r2SCAN+D3(BJ)-ATM run on Hf₂PtS₅Se [P3m1, No. 156], uniaxially strained by +1% along [11̄00] finished: energy relative to the unstrained structure = 1.001 meV/atom, uniaxial tensile stress (negative in compression) = 1.483 GPa
DFT-r2SCAN run on half-Heusler HfPtGe [F4̄3m, No. 216] (remark: without LO-TO splitting) finished: ω_max(Γ) = 182 cm⁻¹
WC run on Ba3Ca [Fm-3m] (remark: doubtful) finished: average vF = 1.940 10⁵ m/s
DFT (LDA) run on MgYGaGe₂ [P3m1, No. 156] finished: formation energy per atom = -0.47 eV per atom
BEEF-vdW run on α′-Ag₃In, uniaxially strained by +0.5% along [111] (remark: doubtful: the k-mesh, or the interpolation on it, may be too coarse) finished: energy relative to the unstrained structure = -0.002 meV/atom, uniaxial tensile stress (negative in compression) = 0.111 GPa
r2SCAN50 run on La₃YS₆ [P3m1, No. 156], under biaxial strain of -0.5% in the (112̄0) plane finished: calculated minimum direct band gap = 5.552 eV
vdW-DF run on AgSn2 [Fm-3m], +0.8% biaxial strain in the (111) plane (remark: without LO-TO splitting) finished: ω_max(Γ) = 108 cm⁻¹
DFT-r2SCAN run on Hg₂SnSiAs₄ [I4̄, No. 82], under biaxial strain of +1% in the (001) plane (remark: without LO-TO splitting) finished: ω_max(Γ) = 358 cm⁻¹
GW (G₀W₀@HSE06) run on TlInSeBr₆ [I4̄, No. 82] finished: calculated minimum direct band gap = 3.325 eV
DFT (LDA) run on NiAu8 [I4/mmm] finished: DOS within ~0.2 eV of EF = 0.392 states/eV per atom
DFT-r2SCAN run on CsKIn2O2 [Cm] finished: formation energy per atom = -1.23 eV per atom
PET-OMat-S (machine-learned potential) run on TaCrMn [Imma, No. 74] finished: formation energy per atom = -0.19 eV per atom